At the PBEsol+D3(BJ) level, Bi2S2Se (R-3m) (remark: doubtful) shows a hole mass (harmonic mean over directions) of 0.576 m_e.
At the r2SCAN+D3(BJ)-ATM level, In4GaP5 (I-4) shows a hole mass (harmonic mean over directions) of 0.182 m_e.
According to r2SCAN+D3(BJ), ZrSi3S8 (P-3m1) (remark: doubtful) has a hole mass (harmonic mean over directions) of 0.415 m_e.
At the HSE06 hybrid DFT level, Al2SnTe (I-42d) (remark: doubtful) shows a hole mass (harmonic mean over directions) of 0.215 m_e.
At the r2SCAN meta-GGA level, zinc metatitanate (ZnTiO3) (Cmc21) shows a hole mass (harmonic mean over directions) of 1.828 m_e.
At the r2SCAN+D3(BJ) level, YAgSSe (R-3m) shows a hole mass (harmonic mean over directions) of 1.091 m_e.
According to r2SCAN meta-GGA, tribarium tungstate (Ba3WO6) (C2/m) has a hole mass (harmonic mean over directions) of 1.881 m_e.
At the r2SCAN meta-GGA level, ordered Ba0.5Sr1.5HfSe4 (Pm) shows a hole mass (harmonic mean over directions) of 1.138 m_e.
At the vdW-DF-C09 level, CsRb3C4O4 (Amm2) (remark: doubtful) shows a hole mass (harmonic mean over directions) of 3.164 m_e.
At the v2-sregTM level, a 2D sheet of YSiTe3 (P-31m) (2-layer) shows a hole mass (harmonic mean over directions) of 0.269 m_e.
At the SCAN level, NaLiMn3Te4 (Cm) shows a hole mass (harmonic mean over directions) of 0.392 m_e and a largest spin moment on one atom of 4.431 μB.
According to DFT-LDA, GaGeO3 (P-31m) has a hole mass (harmonic mean over directions) of 0.874 m_e.
According to HSE06 hybrid DFT, Ca4AlGa3As4O4 (Cm) has a hole mass (harmonic mean over directions) of 0.241 m_e and an energy of mixing from CaAlAsO and CaGaAsO in the P63mc structure of 0.731 meV/atom.
At the GLLB-SC level, a 2D sheet of ZrTeS4 (C2/m) (2-layer) shows a hole mass (harmonic mean over directions) of 0.342 m_e.
According to SCAN, NaLi3Mn2Br4Cl4 (Pm) has a hole mass (harmonic mean over directions) of 2.252 m_e and a largest spin moment on one atom of 4.528 μB.
At the r2SCAN meta-GGA level, Al6As5N (P31m) shows a hole mass (harmonic mean over directions) of 0.340 m_e, a median energy of the optical transitions of 4.959 eV and an energy of mixing from AlN and AlAs in the P63mc structure of 111.7 meV/atom.
According to r2SCAN+D3(BJ), CaMgP2Te5Se (P1) (remark: doubtful) has a hole mass (harmonic mean over directions) of 0.861 m_e.
At the r2SCAN+D3(BJ) level, CdHg5O6 (P-1) (remark: doubtful) shows a hole mass (harmonic mean over directions) of 1.156 m_e.
According to SG4, Lu2S2Te (Immm) has a hole mass (harmonic mean over directions) of 0.304 m_e.
According to rSCAN, Sr2GeO4 (I4/mmm) (remark: doubtful) has a hole mass (harmonic mean over directions) of 1.367 m_e.
At the DFT (PBEsol) level, BaSr5N3H3 (P31m) (remark: doubtful) shows a hole mass (harmonic mean over directions) of 2.836 m_e.
At the DFT (PBEsol) level, KLiPdCl6 (P312) shows a hole mass (harmonic mean over directions) of 4.186 m_e, a shear modulus (Hill average) of 6.72 GPa, a Young's modulus (Hill average) of 17.57 GPa, an elastic constant C11 of 28.44 GPa and an elastic constant C12 of 11.53 GPa.
According to MVS, BaPbO2 (Pmc21) has a hole mass (harmonic mean over directions) of 0.591 m_e.
According to r2SCAN meta-GGA, Au4InSb3O8 (R-3m) (remark: doubtful) has a hole mass (harmonic mean over directions) of 1.386 m_e.